Relaxed structures from a DFT study of these cases:
- tetrakis(dimethylamido)hafnium adsorbed on a full inhibitor layer of (dimethylamino)trimethylsilane (bound by SiMe3(NMe2) + H* → SiC3H9* + C2H7N; 3.4 per nm²) on Si(100)-(2×1), with one OH and one H on each dimer, and every OH on the same side of the row
- the reaction O-[C3H9Si]* + Hf(NMe2)4 → O-Hf(NMe2)3* + [C3H9Si]NMe2 (Hf(NMe2)4 = tetrakis(dimethylamido)hafnium) at a full inhibitor layer of (dimethylamino)trimethylsilane (bound by SiMe3(NMe2) + H* → SiC3H9* + C2H7N; 3.4 per nm²) on Si(100)-(2×1), with one OH and one H on each dimer, and every OH on the same side of the row
- tetrakis(dimethylamido)hafnium adsorbed on a full inhibitor layer of (dimethylamino)trimethylsilane (bound by SiMe3(NMe2) + H* → SiC3H9* + C2H7N; 3.4 per nm²), less one molecule per cell, on Si(100)-(2×1), with one OH and one H on each dimer, and every OH on the same side of the row
- the reaction O-H* + Hf(NMe2)4 → O-Hf(NMe2)3* + HNMe2 (Hf(NMe2)4 = tetrakis(dimethylamido)hafnium) at a full inhibitor layer of (dimethylamino)trimethylsilane (bound by SiMe3(NMe2) + H* → SiC3H9* + C2H7N; 3.4 per nm²), less one molecule per cell, on Si(100)-(2×1), with one OH and one H on each dimer, and every OH on the same side of the row
- the reaction O-[C3H9Si]* + Hf(NMe2)4 → O-Hf(NMe2)3* + [C3H9Si]NMe2 (Hf(NMe2)4 = tetrakis(dimethylamido)hafnium) at a full inhibitor layer of (dimethylamino)trimethylsilane (bound by SiMe3(NMe2) + H* → SiC3H9* + C2H7N; 3.4 per nm²), less one molecule per cell, on Si(100)-(2×1), with one OH and one H on each dimer, and every OH on the same side of the row

They can include metastable forms and reference structures, such as a clean host or a free molecule. Learned potentials proposed many of the starting structures, and made any amorphous part.

A slab (C9H48O4Si59), relaxed in r2SCAN+rVV10 with the first 32 atoms held:
120
Lattice="10.8715 0 0 0 10.8715 0 0 0 27.5" pbc="T T F"
H 0.806 0.806 6.005
H 6.239 0.804 6
H 1.912 1.912 6.005
H 7.35 1.914 6
H 3.524 3.524 6.005
H 8.957 3.522 6
H 4.63 4.63 6.005
H 10.068 4.632 6
H 0.804 6.239 6
H 6.242 6.242 6.005
H 7.348 7.348 6.005
H 1.914 7.35 6
H 3.522 8.957 6
H 8.959 8.959 6.005
H 4.632 10.068 6
H 10.066 10.066 6.005
Si 0 0 6.928
Si 5.436 0 6.928
Si 2.718 2.718 6.928
Si 8.154 2.718 6.928
Si 0 5.436 6.928
Si 5.436 5.436 6.928
Si 2.718 8.154 6.928
Si 8.154 8.154 6.928
Si 4.077 1.359 8.287
Si 9.513 1.359 8.287
Si 1.359 4.077 8.287
Si 6.795 4.077 8.287
Si 4.077 6.795 8.287
Si 9.513 6.795 8.287
Si 1.359 9.513 8.287
Si 6.795 9.513 8.287
Si 8.129 0.026 9.642
Si 5.463 2.696 9.646
Si 10.85 2.737 9.636
Si 2.696 5.459 9.638
Si 0.016 8.142 9.647
Si 5.415 8.174 9.638
Si 2.742 10.843 9.648
Si 8.17 5.414 9.651
Si 1.349 1.353 10.916
Si 4.081 4.082 10.915
Si 6.785 6.8 10.931
Si 9.505 9.528 10.931
Si 6.8 1.357 11.087
Si 9.51 4.058 11.074
Si 1.363 6.8 11.066
Si 4.093 9.506 11.081
Si 2.733 2.698 12.213
Si 8.146 8.165 12.246
Si 10.856 0.021 12.261
Si 5.427 5.438 12.255
Si 0.008 5.422 12.44
Si 8.17 2.697 12.498
Si 2.735 8.141 12.47
Si 5.46 10.856 12.488
Si 4.019 1.417 13.706
Si 1.442 3.999 13.672
Si 6.734 4.14 13.713
Si 9.45 6.842 13.676
Si 1.308 9.584 13.687
Si 9.582 1.285 13.812
Si 4.14 6.724 13.766
Si 6.883 9.446 13.778
Si 2.206 0.515 14.902
Si 4.951 3.201 14.916
Si 3.228 4.883 14.931
Si 7.652 5.951 14.899
Si 10.42 8.601 14.873
Si 0.549 2.242 14.962
Si 5.955 7.634 14.976
Si 8.711 10.305 15.033
H 8.299 3.336 16.095
H 10.858 8.153 16.223
H 2.623 8.561 16.231
H 4.857 10.841 16.226
H 2.508 0.19 16.322
H 5.297 2.84 16.323
H 7.986 5.654 16.317
O 0.376 2.684 16.545
O 2.784 5.184 16.507
H 10.542 5.672 16.49
O 5.652 7.914 16.562
O 8.39 10.599 16.623
H 2.148 4.543 16.843
C 8.485 3.037 17.129
H 8.289 1.966 17.188
C 2.922 8.361 17.263
C 5.062 10.593 17.271
H 6.111 10.827 17.446
C 10.55 5.285 17.512
H 2.746 7.301 17.454
Si 10.231 3.456 17.606
Si 4.695 8.795 17.587
H 0.419 9.752 17.59
H 7.75 3.558 17.748
H 9.351 7.755 17.745
H 4.451 0.389 17.885
H 0.173 0.591 17.894
H 2.269 8.946 17.912
H 0.626 5.575 17.972
H 7.634 8.012 18.026
H 9.758 5.797 18.063
Si 8.933 10.134 18.126
C 10.763 10.463 18.226
C 8.633 8.313 18.344
H 0.262 10.328 19.246
H 8.074 1.296 19.32
C 10.663 2.934 19.344
C 5.101 8.287 19.333
C 8.01 0.215 19.441
H 5.007 7.203 19.436
H 8.768 8.014 19.387
H 0.868 3.026 19.507
H 6.955 10.816 19.486
H 10.371 1.917 19.594
H 6.105 8.569 19.648
H 4.39 8.746 20.025
H 10.169 3.607 20.051
H 8.451 10.839 20.412

A slab (C17H72HfN4O4Si59), relaxed in r2SCAN+rVV10 with the first 32 atoms held:
157
Lattice="10.8715 0 0 0 10.8715 0 0 0 32.5" pbc="T T F"
H 0.806 0.806 6.005
H 6.239 0.804 6
H 1.912 1.912 6.005
H 7.35 1.914 6
H 3.524 3.524 6.005
H 8.957 3.522 6
H 4.63 4.63 6.005
H 10.068 4.632 6
H 0.804 6.239 6
H 6.242 6.242 6.005
H 7.348 7.348 6.005
H 1.914 7.35 6
H 3.522 8.957 6
H 8.959 8.959 6.005
H 4.632 10.068 6
H 10.066 10.066 6.005
Si 0 0 6.928
Si 5.436 0 6.928
Si 2.718 2.718 6.928
Si 8.154 2.718 6.928
Si 0 5.436 6.928
Si 5.436 5.436 6.928
Si 2.718 8.154 6.928
Si 8.154 8.154 6.928
Si 4.077 1.359 8.287
Si 9.513 1.359 8.287
Si 1.359 4.077 8.287
Si 6.795 4.077 8.287
Si 4.077 6.795 8.287
Si 9.513 6.795 8.287
Si 1.359 9.513 8.287
Si 6.795 9.513 8.287
Si 8.13 0.02 9.644
Si 5.467 2.675 9.648
Si 10.852 2.737 9.634
Si 8.183 5.417 9.643
Si 2.694 5.463 9.63
Si 5.413 8.181 9.637
Si 10.87 8.146 9.658
Si 2.745 10.852 9.652
Si 1.352 1.364 10.923
Si 4.08 4.078 10.888
Si 6.81 6.819 10.908
Si 9.476 9.521 10.964
Si 6.793 1.317 11.103
Si 9.516 4.059 11.069
Si 1.363 6.805 11.06
Si 4.1 9.521 11.088
Si 2.731 2.731 12.218
Si 5.466 5.426 12.177
Si 10.87 0.007 12.256
Si 8.085 8.183 12.311
Si 0.015 5.431 12.438
Si 8.172 2.677 12.464
Si 2.737 8.154 12.453
Si 5.469 10.813 12.555
Si 4.19 6.714 13.646
Si 4.024 1.444 13.687
Si 1.441 4.024 13.71
Si 6.737 4.126 13.652
Si 9.453 6.854 13.66
Si 1.32 9.585 13.708
Si 9.575 1.268 13.772
Si 6.794 9.346 13.969
Si 7.68 5.903 14.848
Si 2.214 0.549 14.884
Si 0.525 2.239 14.938
Si 4.965 3.223 14.899
Si 3.279 4.957 14.869
Si 10.402 8.618 14.873
Si 8.702 10.311 15.027
Si 5.856 7.389 15.187
H 8.362 3.227 15.748
H 4.824 10.159 15.981
H 10.781 5.598 16.051
H 3.089 8.402 16.139
H 5.42 2.797 16.242
H 8.081 5.545 16.224
H 2.551 0.275 16.305
H 10.764 8.212 16.26
O 2.963 5.63 16.4
O 0.286 2.68 16.506
O 8.498 10.657 16.625
H 2.031 5.608 16.651
O 5.374 7.149 16.737
C 8.424 3.088 16.831
H 8.27 2.025 17.014
H 1.753 9.124 17.018
C 5.139 10.35 17.01
H 5.153 0.563 17.136
C 10.603 5.376 17.107
C 2.686 8.579 17.138
H 6.163 9.995 17.103
H 3.291 2.499 17.196
H 7.594 3.636 17.272
Si 10.114 3.599 17.405
H 9.869 6.096 17.47
H 2.406 7.609 17.544
H 2.332 3.891 17.716
H 0.643 5.561 17.691
H 0.614 10.297 17.829
H 8.542 8.028 17.934
H 0.228 1.124 18.013
C 3.165 3.256 17.992
H 7.479 6.043 18.074
H 5.467 2.194 18.198
Si 3.913 9.546 18.17
Si 9.081 10.462 18.16
N 4.377 3.998 18.251
Hf 4.447 6.098 18.348
C 10.84 0.129 18.353
H 10.185 8.299 18.495
H 6.633 8.507 18.505
H 2.589 0.702 18.603
C 9.154 8.645 18.592
C 5.312 3.072 18.843
H 2.857 2.701 18.891
H 6.925 0.534 18.968
H 6.282 3.523 19.019
C 7.414 5.743 19.122
H 8.231 1.659 19.236
C 10.447 3.323 19.22
H 7.835 4.726 19.211
H 1.529 7.817 19.234
C 3.116 10.856 19.226
C 7.969 0.602 19.272
N 4.699 8.411 19.324
H 0.22 0.054 19.416
H 0.656 3.249 19.363
C 6.136 8.682 19.452
N 6.056 5.802 19.597
N 2.711 6.074 19.567
H 8.839 8.455 19.619
H 9.999 2.435 19.657
H 0.616 6.371 19.674
H 8.081 6.395 19.706
H 3.89 0.532 19.773
H 4.944 2.676 19.809
H 10.102 4.192 19.788
C 1.56 6.913 19.841
H 6.31 9.709 19.781
H 2.406 10.459 19.951
H 6.562 8.007 20.192
H 8.048 0.277 20.313
H 3.443 4.273 20.42
H 1.699 4.521 20.606
C 2.674 5.025 20.583
H 3.085 8.456 20.715
C 4.166 8.48 20.698
H 1.529 7.227 20.898
C 6.03 5.419 20.989
H 6.431 4.402 21.144
H 4.498 9.4 21.195
H 4.539 7.629 21.269
H 5.023 5.444 21.401
H 2.82 5.451 21.591
H 6.657 6.095 21.596

A slab (C12H57HfN3O4Si58), relaxed in r2SCAN+rVV10 with the first 32 atoms held:
135
Lattice="10.8715 0 0 0 10.8715 0 0 0 32.5" pbc="T T F"
H 0.806 0.806 6.005
H 6.239 0.804 6
H 1.912 1.912 6.005
H 7.35 1.914 6
H 3.524 3.524 6.005
H 8.957 3.522 6
H 4.63 4.63 6.005
H 10.068 4.632 6
H 0.804 6.239 6
H 6.242 6.242 6.005
H 7.348 7.348 6.005
H 1.914 7.35 6
H 3.522 8.957 6
H 8.959 8.959 6.005
H 4.632 10.068 6
H 10.066 10.066 6.005
Si 0 0 6.928
Si 5.436 0 6.928
Si 2.718 2.718 6.928
Si 8.154 2.718 6.928
Si 0 5.436 6.928
Si 5.436 5.436 6.928
Si 2.718 8.154 6.928
Si 8.154 8.154 6.928
Si 4.077 1.359 8.287
Si 9.513 1.359 8.287
Si 1.359 4.077 8.287
Si 6.795 4.077 8.287
Si 4.077 6.795 8.287
Si 9.513 6.795 8.287
Si 1.359 9.513 8.287
Si 6.795 9.513 8.287
Si 8.135 0.023 9.643
Si 5.461 2.686 9.643
Si 10.851 2.736 9.643
Si 8.188 5.41 9.644
Si 2.693 5.461 9.636
Si 5.411 8.178 9.636
Si 0.008 8.136 9.651
Si 2.735 10.859 9.651
Si 1.352 1.367 10.944
Si 4.069 4.071 10.901
Si 6.804 6.803 10.901
Si 9.499 9.52 10.944
Si 6.807 1.352 11.084
Si 9.524 4.065 11.085
Si 1.349 6.789 11.071
Si 4.081 9.517 11.072
Si 5.464 5.412 12.185
Si 2.71 2.745 12.252
Si 8.116 8.169 12.26
Si 0.002 10.866 12.273
Si 2.721 8.144 12.447
Si 8.18 2.696 12.489
Si 0.019 5.414 12.486
Si 5.454 10.856 12.478
Si 4.157 6.692 13.626
Si 4.035 1.443 13.677
Si 6.738 4.142 13.693
Si 9.437 6.857 13.682
Si 1.319 9.564 13.736
Si 9.59 1.27 13.786
Si 1.448 4.019 13.799
Si 6.824 9.429 13.808
Si 2.271 0.51 14.9
Si 4.959 3.211 14.909
Si 7.631 5.967 14.882
Si 10.366 8.63 14.899
Si 0.553 2.174 14.99
Si 3.291 4.964 14.977
Si 5.873 7.578 14.969
Si 8.654 10.33 15.005
H 8.355 3.289 15.774
H 10.535 5.471 16.002
H 2.684 0.238 16.31
H 5.365 2.789 16.28
H 7.956 5.694 16.311
H 10.686 8.202 16.299
O 3.111 5.548 16.486
O 5.366 7.649 16.54
O 0.266 2.454 16.593
H 2.955 8.768 16.591
O 8.267 10.655 16.569
C 8.409 3.081 16.847
H 8.176 2.025 16.97
C 10.694 5.194 17.047
H 0.902 5.2 17.226
H 1.397 9.304 17.2
H 7.626 3.673 17.32
H 1.578 6.944 17.348
Si 10.126 3.466 17.429
C 2.33 8.826 17.487
H 10.204 5.945 17.672
Hf 4.257 6.618 17.825
H 8.805 7.888 17.872
N 2.125 7.471 18.027
H 10.699 0.578 18.144
H 3.404 3.634 18.109
H 7.096 8.219 18.142
H 2.834 9.442 18.229
Si 8.474 10.302 18.168
H 10.84 9.721 18.432
H 4.921 2.798 18.472
C 8.103 8.498 18.451
H 5.14 9.504 18.599
H 6.349 0.607 18.723
N 4.988 4.904 18.664
C 10.247 10.603 18.663
C 4.279 3.642 18.762
C 7.359 0.573 19.135
H 7.749 1.592 19.135
H 6.849 4.048 19.178
H 0.391 7.802 19.218
C 10.371 3.219 19.261
C 1.423 7.454 19.316
H 6.751 5.81 19.374
H 0.562 3.285 19.513
C 6.191 4.877 19.473
H 8.222 8.234 19.507
H 9.998 2.266 19.633
N 4.63 7.708 19.563
C 4.952 9.115 19.603
H 1.411 6.435 19.707
H 10.333 10.774 19.74
H 3.946 3.45 19.795
H 9.85 4.015 19.802
H 1.956 8.093 20.016
H 4.15 9.725 20.059
H 7.287 0.25 20.177
H 5.856 9.298 20.201
H 5.963 4.732 20.541
H 4.157 6.162 20.906
C 4.46 7.211 20.911
H 5.394 7.289 21.49
H 3.7 7.779 21.473
